Calculated properties

barium hydride chloride (space group P4/nmm) | HSE06 | calculated band gap: 4.4 eV
Tl2PbSb (space group P4/nmm) | r²SCAN | volume: 31 Å³/atom
Cs2AsCl5 (space group I4mm) | r²SCAN+rVV10 | hydrostatic piezoelectric coefficient: 0.9 pC/N | least principal strain coefficient in a field along the polar axis: -1.7 pC/N | largest piezoelectric shear coefficient: 8.5 pC/N | largest coupling of a shear thickness vibration: 1.0 %
Ba2PtHg (space group Fm-3m) | r²SCAN | formation energy: -0.6 eV/atom
monoclinic gallium(III) selenide | r²SCAN | static dielectric constant: 10
Tb3Te4Br (space group Pnma) | r²SCAN | density: 6.95 g/cm³ | energy above competing phases: 128 meV/atom
VCoB3 (space group Cmcm) | r²SCAN (remark: the magnetic order is undecided) | magnetic moment: 0.1 μB/atom
cubic perovskite CaMoO3 | r²SCAN | largest atomic moment: 0.74 μB | magnetisation: 0.00 T | size of the spin polarisation at Fermi level: 0.0 % | lead of parallel spins over the best other order: -84 meV per magnetic atom